Calculated properties

With HSE06, we obtain for a neutral missing Se atom (4-fold site) in CuSe3TlZr in Cmcm (36-atom supercell, referenced to the pure elements) (remark: doubtful: it includes the strain energy of another functional's geometry) an energy of formation of 2.84 eV.
Calculations on the (001) surface of Ge2IrLa in Cmcm (4.4 Å thick layer) with PET-OMAD-S (machine-learned potential) yield a γ_surf of 1.04 J/m^2.
Calculations on the (100) surface of Ir5Rh4 in I4/mmm (12.1 Å thick layer) with r²SCAN yield a mean NN distance of 2.622 Å, a slab thickness between the outermost nuclei of 10.60 Å and a minimum distance between any two atoms of 2.560 Å.
Calculations on VPdNi6 in P4/mmm with optPBE-vdW yield a DOS within ~0.4 eV of EF of 1.387 states/eV per atom and a maximum site-projected spin moment of 0.000 Bohr magnetons.
With HSE06, we obtain for Te substituting for S (site 3 of 3) in Cu2HgSiS4 in Pmn21 (1 in 16) an energy of substitution of 0.91 eV.
With LDA, we obtain for a freestanding sheet of AgP2ScSe6 in P-31c (3-layer) (remark: doubtful: the cell may not be fully relaxed) a VBM depth below vacuum of 5.75 eV.
Calculations on Br at the S position (site 9 of 9) in PtS9SeSn4 in Cm (with 11.1% bromine) with HSE06+D3(BJ) yield a calculated largest energy gap near the Fermi level of 1.629 eV and a calculated HOMO-LUMO energy gap ΔEHL of 0.000 eV.
Calculations on Ta at the Ge position (site 2 of 2) in α-Ge3N4 (1 in every 12 substituted) with PBEsol yield an energy of substitution of -0.07 eV.